Crystal, Symmetry, Method, Remark, Electron band mass [m_0]
AuRb₅O₂Te, No. 123, r²SCAN, -, 0.95
Zn5S2Te3, Imm2, MS1, -, 0.12
IrCsSe₂, No. 166, r²SCAN, -, 0.34
FrInS2, C2/c, MS1, -, 0.33
W₃S₅Se, No. 156, rVV10, -, 0.47
Sc₂LiNaSe₄, No. 82, GGA-PBEsol, -, 1.65
GaLiSe₂, No. 115, HSE, -, 0.19
Pd₂CaRaO₆, No. 156, HSE, -, 2.47
Ba₅Sb₂OS, No. 123, TASK, -, 0.31
PdRaCl₆, No. 166, LAK, doubtful, 0.60
ZnSrGeS₄, No. 82, LDA, -, 0.55
BiAuS₂, No. 166, r2SCAN+D4, -, 0.26
Ag₂Ca₂SeTeF₂, No. 99, r²SCAN, -, 0.29
CdNa₂O₂, No. 139, r²SCAN, -, 0.52
ordered SrS₀.₈Te₀.₂, No. 87, r²SCAN, doubtful, 0.41
Al₂Ga₂Ca₂Se₇S, No. 6, r²SCAN, -, 0.46
AlGaB₂N₄, No. 160, GGA-PBEsol, -, 0.41
KIn2TaSe4, I-42m, N12, -, 1.11
Bi₃SbO₂Se₄, No. 8, GGA-PBEsol, -, 0.30
Sn₃Pt₃ScLu₂Li₃, No. 44, r²SCAN, doubtful, 1.17
ScK₂SbTeS₃, No. 6, GGA-PBEsol, doubtful, 0.41
HgZn3S2Se2, P3m1, M11-L, -, 0.14
HfZn₂O₄, No. 55, r²SCAN, -, 0.33
Ga₃AlSe₂S₂, No. 6, r2SCAN+D3(BJ), -, 0.33